Calculated properties

- reaction Ru(dmpd)* → Ru* + dmpd* on Ru(0001), dmpd: 2,4-dimethylpentadienyl: rev-vdW-DF2 (remark: the barrier may be too low, as DFT didn't follow the whole path) transition-state Ru–C bond length for the bond being broken 2.88 angstrom, ν‡ (magnitude of the imaginary frequency, fixed slab) 27 cm^-1, Bader charge on the adsorbate in the transition state (net) -0.64 e, E_ZPE(TS) − E_ZPE(IS) -0.06 eV